Within HSE06 with spin–orbit coupling, the In0.25Ga0.75As0.6875Sb0.3125/In0.125Al0.625Ga0.25As0.3125Sb0.6875 interface, strained to InP (001) is found to have a conduction band step from the first layer to the second layer of 0.727 eV, a valence band step from the second layer to the first layer of -0.0486 eV, a theoretical bandgap of the first layer of 0.550 eV and a theoretical bandgap of the second layer of 1.23 eV.

Within HSE06 with spin–orbit coupling, the In0.125Ga0.875As0.8125P0.1875/AlxGa1−xAs (x = 0.75) interface, strained to GaAs (001) is found to have a conduction band step from the first layer to the second layer of 0.278 eV, a valence band step from the second layer to the first layer of 0.381 eV, a theoretical bandgap of the first layer of 1.30 eV and a theoretical bandgap of the second layer of 1.96 eV.

the PbZrxTi1−xO3 (x = 0.25)/CaSnO3 interface, strained to Ba0.5Pb0.5TiO3 (001) was studied in a dielectric-dependent hybrid with spin–orbit coupling (remark: this method failed a lab check: barrier for electrons), where its conduction band step from the first layer to the second layer equals 0.683 eV.

the In0.4375Ga0.5625As0.9375Sb0.0625/Al0.625Ga0.375As0.5Sb0.5 interface, strained to InP (001) was studied in HSE06 with spin–orbit coupling, where its conduction band step from the first layer to the second layer equals 1.03 eV, its valence band step from the second layer to the first layer equals -0.00876 eV, its theoretical bandgap of the first layer equals 0.539 eV and its theoretical bandgap of the second layer equals 1.56 eV.

the In0.6875Ga0.3125As0.8125P0.1875/InxAl1−xAs (x = 0.0625) interface, strained to InP (110) was studied in HSE06 with spin–orbit coupling, where its conduction band step from the first layer to the second layer equals 0.789 eV, its valence band step from the second layer to the first layer equals 0.334 eV, its theoretical bandgap of the first layer equals 0.674 eV and its theoretical bandgap of the second layer equals 1.80 eV.

GaAs/AlP on GaAs0.55P0.45(110) was studied in HSE06 with spin–orbit coupling, where its conduction band step from the first layer to the second layer equals -0.424 eV, its valence band step from the second layer to the first layer equals 1.15 eV, its theoretical bandgap of the first layer equals 1.42 eV and its theoretical bandgap of the second layer equals 2.15 eV.

Within HSE06 with spin–orbit coupling, the CdTe/HgxMg1−xTe (x = 0.125) interface, strained to CdTe (001) is found to have a conduction band step from the first layer to the second layer of 0.730 eV, a valence band step from the second layer to the first layer of 0.459 eV, a theoretical bandgap of the first layer of 1.27 eV and a theoretical bandgap of the second layer of 2.46 eV.

Within HSE06 with spin–orbit coupling, the GaP1−xSbx (x = 0.625)/AlAs1−xPx (x = 0.5) interface, strained to GaAs (001) is found to have a conduction band step from the first layer to the second layer of -0.408 eV, a valence band step from the second layer to the first layer of 1.41 eV, a theoretical bandgap of the first layer of 0.919 eV and a theoretical bandgap of the second layer of 1.92 eV.

the In0.625Ga0.375As0.8125P0.1875/InxAl1−xAs (x = 0.375) interface, strained to InP (001) was studied in HSE06 with spin–orbit coupling, where its conduction band step from the first layer to the second layer equals 0.669 eV, its valence band step from the second layer to the first layer equals 0.217 eV, its theoretical bandgap of the first layer equals 0.725 eV and its theoretical bandgap of the second layer equals 1.61 eV.

PbTiO3/NaTa0.5Sb0.5O3 on LaAl0.75Ga0.25O3(001) was studied in a dielectric-dependent hybrid with spin–orbit coupling (remark: this method failed a lab check: barrier for electrons), where its conduction band step from the first layer to the second layer equals 1.17 eV.

Within a dielectric-dependent hybrid with spin–orbit coupling, the NaNbO3/NaSbO3 interface, strained to SrTiO3 (001) (remark: this method failed a lab check: barrier for electrons) is found to have a conduction band step from the first layer to the second layer of -0.750 eV.

Within HSE06 with spin–orbit coupling, the InAs1−xPx (x = 0.25)/InAs1−xPx (x = 0.875) interface, strained to InAs0.625P0.375 (001) is found to have a conduction band step from the first layer to the second layer of 0.290 eV, a valence band step from the second layer to the first layer of 0.212 eV, a theoretical bandgap of the first layer of 0.547 eV and a theoretical bandgap of the second layer of 1.05 eV.

the ZnTe/MgS interface, strained to Zn0.575Cd0.425Se (001) was studied in HSE06 with spin–orbit coupling, where its conduction band step from the first layer to the second layer equals -0.244 eV, its valence band step from the second layer to the first layer equals 2.54 eV, its theoretical bandgap of the first layer equals 2.02 eV and its theoretical bandgap of the second layer equals 4.32 eV.

Within HSE06 with spin–orbit coupling, the Si1−xGex (x = 0.90625)/Si interface, strained to Si0.375Ge0.625 (001) is found to have a conduction band step from the first layer to the second layer of -0.716 eV, a valence band step from the second layer to the first layer of 0.626 eV, a theoretical bandgap of the first layer of 0.802 eV and a theoretical bandgap of the second layer of 0.711 eV.

GaAs0.9375P0.0625/In0.5Ga0.5P on GaAs(001) was studied in HSE06 with spin–orbit coupling, where its conduction band step from the first layer to the second layer equals 0.143 eV, its valence band step from the second layer to the first layer equals 0.443 eV, its theoretical bandgap of the first layer equals 1.35 eV and its theoretical bandgap of the second layer equals 1.94 eV.

InAs/In0.1875Al0.5625Ga0.25As0.375Sb0.625 on InP(001) was studied in HSE06 with spin–orbit coupling, where its conduction band step from the first layer to the second layer equals 1.19 eV, its valence band step from the second layer to the first layer equals -0.230 eV, its theoretical bandgap of the first layer equals 0.319 eV and its theoretical bandgap of the second layer equals 1.28 eV.

In0.4375Ga0.5625As/Al0.5Ga0.5As0.625Sb0.375 on GaAs(001) was studied in HSE06 with spin–orbit coupling, where its conduction band step from the first layer to the second layer equals 0.642 eV, its valence band step from the second layer to the first layer equals -0.151 eV, its theoretical bandgap of the first layer equals 0.784 eV and its theoretical bandgap of the second layer equals 1.28 eV.

the In0.625Ga0.375As0.5625P0.4375/In0.25Al0.6875Ga0.0625As interface, strained to InP (001) was studied in HSE06 with spin–orbit coupling, where its conduction band step from the first layer to the second layer equals 0.633 eV, its valence band step from the second layer to the first layer equals 0.151 eV, its theoretical bandgap of the first layer equals 0.915 eV and its theoretical bandgap of the second layer equals 1.70 eV.

Within HSE06 with spin–orbit coupling, ZnS0.5625Se0.4375/ZnS0.3125Se0.6875 on ZnS0.5625Se0.4375(001) is found to have a conduction band step from the first layer to the second layer of -0.0510 eV, a valence band step from the second layer to the first layer of -0.206 eV, a theoretical bandgap of the first layer of 2.82 eV and a theoretical bandgap of the second layer of 2.56 eV.

the CdTe/ZnxMg1−xTe (x = 0.1875) interface, strained to CdTe (001) was studied in HSE06 with spin–orbit coupling, where its conduction band step from the first layer to the second layer equals 0.861 eV, its valence band step from the second layer to the first layer equals 0.486 eV, its theoretical bandgap of the first layer equals 1.27 eV and its theoretical bandgap of the second layer equals 2.61 eV.

Within HSE06 with spin–orbit coupling, the Ge1−xSnx (x = 0.09375)/Si1−xGex (x = 0.53125) interface, strained to Si0.25Ge0.75 (001) is found to have a conduction band step from the first layer to the second layer of -0.190 eV, a valence band step from the second layer to the first layer of 0.598 eV, a theoretical bandgap of the first layer of 0.428 eV and a theoretical bandgap of the second layer of 0.836 eV.

Within HSE06 with spin–orbit coupling, the Si1−xGex (x = 0.96875)/Si0.125Ge0.8125Sn0.0625 interface, strained to Si0.375Ge0.625 (001) is found to have a conduction band step from the first layer to the second layer of -0.0278 eV, a valence band step from the second layer to the first layer of -0.0279 eV, a theoretical bandgap of the first layer of 0.729 eV and a theoretical bandgap of the second layer of 0.673 eV.

the InxGa1−xSb (x = 0.3125)/In0.4375Al0.5Ga0.0625Sb interface, strained to In0.125Al0.875Sb (001) was studied in HSE06 with spin–orbit coupling, where its conduction band step from the first layer to the second layer equals 0.560 eV, its valence band step from the second layer to the first layer equals 0.191 eV, its theoretical bandgap of the first layer equals 0.299 eV and its theoretical bandgap of the second layer equals 1.05 eV.

the BiScO3/KxNa1−xSbO3 (x = 0.5) interface, strained to KTaO3 (001) was studied in a dielectric-dependent hybrid with spin–orbit coupling (remark: this method failed a lab check: barrier for electrons), where its conduction band step from the first layer to the second layer equals -2.64 eV.

the GaAs1−xSbx (x = 0.6875)/Al0.875Ga0.125As0.75Sb0.25 interface, strained to InP (001) was studied in HSE06 with spin–orbit coupling, where its conduction band step from the first layer to the second layer equals 0.130 eV, its valence band step from the second layer to the first layer equals 0.724 eV, its theoretical bandgap of the first layer equals 0.652 eV and its theoretical bandgap of the second layer equals 1.51 eV.

Within HSE06 with spin–orbit coupling, the InAs1−xSbx (x = 0.125)/AlAs1−xSbx (x = 0.5) interface, strained to InAs (001) is found to have a conduction band step from the first layer to the second layer of 1.05 eV, a valence band step from the second layer to the first layer of 0.163 eV, a theoretical bandgap of the first layer of 0.136 eV and a theoretical bandgap of the second layer of 1.35 eV.

the GaAs1−xSbx (x = 0.5625)/Al0.875Ga0.125As0.4375Sb0.5625 interface, strained to InP (001) was studied in HSE06 with spin–orbit coupling, where its conduction band step from the first layer to the second layer equals 0.400 eV, its valence band step from the second layer to the first layer equals 0.388 eV, its theoretical bandgap of the first layer equals 0.693 eV and its theoretical bandgap of the second layer equals 1.48 eV.

the InAs/In0.1875Al0.8125As0.5625Sb0.4375 interface, strained to InP (001) was studied in HSE06 with spin–orbit coupling, where its conduction band step from the first layer to the second layer equals 1.14 eV, its valence band step from the second layer to the first layer equals 0.0931 eV, its theoretical bandgap of the first layer equals 0.319 eV and its theoretical bandgap of the second layer equals 1.55 eV.

Within HSE06 with spin–orbit coupling, the InxGa1−xAs (x = 0.3125)/In0.3125Ga0.6875As0.1875P0.8125 interface, strained to In0.25Ga0.75As (001) is found to have a conduction band step from the first layer to the second layer of 0.451 eV, a valence band step from the second layer to the first layer of 0.255 eV, a theoretical bandgap of the first layer of 0.809 eV and a theoretical bandgap of the second layer of 1.52 eV.

Within HSE06 with spin–orbit coupling, the HgxCd1−xTe (x = 0.6875)/CdxMg1−xTe (x = 0.75) interface, strained to CdTe (001) is found to have a conduction band step from the first layer to the second layer of 1.05 eV, a valence band step from the second layer to the first layer of 0.485 eV, a theoretical bandgap of the first layer of 0.105 eV and a theoretical bandgap of the second layer of 1.64 eV.

Within HSE06 with spin–orbit coupling, the InxGa1−xAs (x = 0.5)/InxAl1−xAs (x = 0.125) interface, strained to In0.25Al0.75As (001) is found to have a conduction band step from the first layer to the second layer of 0.629 eV, a valence band step from the second layer to the first layer of 0.512 eV, a theoretical bandgap of the first layer of 0.727 eV and a theoretical bandgap of the second layer of 1.87 eV.

Within HSE06 with spin–orbit coupling, the InxGa1−xAs (x = 0.375)/AlAs interface, strained to In0.125Al0.875As (110) is found to have a conduction band step from the first layer to the second layer of 0.456 eV, a valence band step from the second layer to the first layer of 0.666 eV, a theoretical bandgap of the first layer of 0.835 eV and a theoretical bandgap of the second layer of 1.96 eV.